## C14H13N2O6V in P-1
r2SCAN+rVV10 results
atomic volume: 9.5 Å3/atom